Cu4Te3Se (space group Pmm2) by r2SCAN+rVV10 => width of the transparency window above the lowest plasmon 0.00 eV, spectral width of the hyperbolic region 0.00 eV, chroma in the L*a*b* color space 62, lightness index L* 81, color coordinate a* 8, yellowness (b*) 62
SrPtSb (space group P-6m2) by r2SCAN => width of the transparency window above the lowest plasmon 0.00 eV, spectral width of the hyperbolic region 0.00 eV, chroma in the L*a*b* color space 11, lightness index L* 71, color coordinate a* 11, yellowness (b*) 2
WI2F6 (space group Fmmm) by r2SCAN => width of the transparency window above the lowest plasmon 1.77 eV, spectral width of the hyperbolic region 3.85 eV, chroma in the L*a*b* color space 0.00, lightness index L* 66, color coordinate a* 0.00, yellowness (b*) 0.00
NaNb2Te4 (space group P3m1) by r2SCAN => width of the transparency window above the lowest plasmon 0.52 eV, spectral width of the hyperbolic region 0.04 eV, chroma in the L*a*b* color space 11, lightness index L* 69, color coordinate a* -6, yellowness (b*) 9
Ca2AcCu3O6 (space group C2/m) by r2SCAN+rVV10 => width of the transparency window above the lowest plasmon 0.29 eV, spectral width of the hyperbolic region 1.53 eV, chroma in the L*a*b* color space 18, lightness index L* 41, color coordinate a* 16, yellowness (b*) -9
Mg3Pt4Sb4 (space group P-43m) by r2SCAN => width of the transparency window above the lowest plasmon 0.00 eV, spectral width of the hyperbolic region 0.00 eV, chroma in the L*a*b* color space 55, lightness index L* 82, color coordinate a* 5, yellowness (b*) 55
LiAg2Ge (space group Fm-3m) by r2SCAN => width of the transparency window above the lowest plasmon 0.00 eV, spectral width of the hyperbolic region 0.00 eV, chroma in the L*a*b* color space 15, lightness index L* 64, color coordinate a* 10, yellowness (b*) -11
Li2Ca3N6 (space group P6_3/mcm) by r2SCAN+rVV10 => width of the transparency window above the lowest plasmon 1.46 eV, spectral width of the hyperbolic region 0.73 eV, chroma in the L*a*b* color space 19, lightness index L* 75, color coordinate a* 2, yellowness (b*) 19
NaZrSe2 (space group R-3m) by r2SCAN+rVV10 => width of the transparency window above the lowest plasmon 0.43 eV, spectral width of the hyperbolic region 1.00 eV, chroma in the L*a*b* color space 15, lightness index L* 59, color coordinate a* -14, yellowness (b*) 3
Sc2OCl2 (space group R-3m) by r2SCAN+rVV10 => width of the transparency window above the lowest plasmon 0.41 eV, spectral width of the hyperbolic region 0.09 eV, chroma in the L*a*b* color space 14, lightness index L* 53, color coordinate a* -2, yellowness (b*) 14
KBi (space group Pmma) by r2SCAN => width of the transparency window above the lowest plasmon 0.00 eV, spectral width of the hyperbolic region 1.45 eV, chroma in the L*a*b* color space 1, lightness index L* 79, color coordinate a* -1, yellowness (b*) 1
MoSi (space group Pm-3m) by r2SCAN => width of the transparency window above the lowest plasmon 0.00 eV, spectral width of the hyperbolic region 0.00 eV, chroma in the L*a*b* color space 16, lightness index L* 92, color coordinate a* -4, yellowness (b*) 15
AgHg2NbF6 (space group P-31m) by r2SCAN => width of the transparency window above the lowest plasmon 0.38 eV, spectral width of the hyperbolic region 1.62 eV, chroma in the L*a*b* color space 4, lightness index L* 73, color coordinate a* 1, yellowness (b*) 4
Cu3Te2Se (space group Pmm2) by r2SCAN+rVV10 => width of the transparency window above the lowest plasmon 0.00 eV, spectral width of the hyperbolic region 1.16 eV, chroma in the L*a*b* color space 11, lightness index L* 67, color coordinate a* 4, yellowness (b*) 10
HfN6 (space group P63/m) by r2SCAN => width of the transparency window above the lowest plasmon 0.10 eV, spectral width of the hyperbolic region 0.00 eV, chroma in the L*a*b* color space 12, lightness index L* 67, color coordinate a* 11, yellowness (b*) -5
α-ThC2 by r2SCAN => width of the transparency window above the lowest plasmon 0.00 eV, spectral width of the hyperbolic region 0.09 eV, chroma in the L*a*b* color space 18, lightness index L* 87, color coordinate a* -5, yellowness (b*) 18
CsBrF (space group P4/mmm) by r2SCAN => width of the transparency window above the lowest plasmon 4.43 eV, spectral width of the hyperbolic region 3.30 eV, chroma in the L*a*b* color space 1, lightness index L* 66, color coordinate a* 0.00, yellowness (b*) 1
Ba2CdTe (space group Fm-3m) by r2SCAN+rVV10 => width of the transparency window above the lowest plasmon 0.00 eV, spectral width of the hyperbolic region 0.00 eV, chroma in the L*a*b* color space 33, lightness index L* 46, color coordinate a* 24, yellowness (b*) -22
CuZnS4 (space group P2_1/c) by r2SCAN => width of the transparency window above the lowest plasmon 0.70 eV, spectral width of the hyperbolic region 0.00 eV, chroma in the L*a*b* color space 11, lightness index L* 54, color coordinate a* -6, yellowness (b*) -10
CaNiAs (space group P-6m2) by r2SCAN => width of the transparency window above the lowest plasmon 0.00 eV, spectral width of the hyperbolic region 0.58 eV, chroma in the L*a*b* color space 8, lightness index L* 71, color coordinate a* 8, yellowness (b*) 1
CdTaS2 (space group P6_3/mmc) by r2SCAN => width of the transparency window above the lowest plasmon 0.00 eV, spectral width of the hyperbolic region 0.18 eV, chroma in the L*a*b* color space 11, lightness index L* 58, color coordinate a* -2, yellowness (b*) -11
NaAu (space group Pm-3m) by r2SCAN => width of the transparency window above the lowest plasmon 0.27 eV, spectral width of the hyperbolic region 0.00 eV, chroma in the L*a*b* color space 7, lightness index L* 82, color coordinate a* 0.00, yellowness (b*) -7
MgIrSb (space group F-43m) by r2SCAN => width of the transparency window above the lowest plasmon 0.00 eV, spectral width of the hyperbolic region 0.00 eV, chroma in the L*a*b* color space 4, lightness index L* 74, color coordinate a* -2, yellowness (b*) -3
NaW2O2Br6 (space group Immm) by r2SCAN => width of the transparency window above the lowest plasmon 0.57 eV, spectral width of the hyperbolic region 0.89 eV, chroma in the L*a*b* color space 10, lightness index L* 57, color coordinate a* 0.00, yellowness (b*) -10
YCBr (space group C2/m) by r2SCAN+rVV10 => width of the transparency window above the lowest plasmon 0.06 eV, spectral width of the hyperbolic region 2.07 eV, chroma in the L*a*b* color space 16, lightness index L* 62, color coordinate a* 4, yellowness (b*) 15
KBaBi2O6 (space group I-42m) by r2SCAN+rVV10 => width of the transparency window above the lowest plasmon 0.40 eV, spectral width of the hyperbolic region 0.00 eV, chroma in the L*a*b* color space 9, lightness index L* 38, color coordinate a* -7, yellowness (b*) -6
Cs2Ag3BH4 (space group R3m) by r2SCAN+rVV10 => width of the transparency window above the lowest plasmon 0.14 eV, spectral width of the hyperbolic region 0.76 eV, chroma in the L*a*b* color space 13, lightness index L* 67, color coordinate a* -2, yellowness (b*) 13
SrPtN (space group P4/mmm) by r2SCAN => width of the transparency window above the lowest plasmon 0.00 eV, spectral width of the hyperbolic region 2.55 eV, chroma in the L*a*b* color space 1, lightness index L* 74, color coordinate a* -1, yellowness (b*) -1
NaCu2S2 (space group P4_2/m) by r2SCAN+rVV10 => width of the transparency window above the lowest plasmon 0.00 eV, spectral width of the hyperbolic region 0.54 eV, chroma in the L*a*b* color space 9, lightness index L* 52, color coordinate a* 9, yellowness (b*) 0.00
CaMoO3 (space group Pnma) by r2SCAN => width of the transparency window above the lowest plasmon 1.34 eV, spectral width of the hyperbolic region 1.03 eV, chroma in the L*a*b* color space 62, lightness index L* 65, color coordinate a* 3, yellowness (b*) 62
SrCa3Pt (space group Pm-3m) by r2SCAN => width of the transparency window above the lowest plasmon 0.00 eV, spectral width of the hyperbolic region 0.00 eV, chroma in the L*a*b* color space 8, lightness index L* 81, color coordinate a* 7, yellowness (b*) 5
SrMgSb2 (space group P4/nmm) by r2SCAN => width of the transparency window above the lowest plasmon 0.00 eV, spectral width of the hyperbolic region 1.40 eV, chroma in the L*a*b* color space 16, lightness index L* 55, color coordinate a* 1, yellowness (b*) -16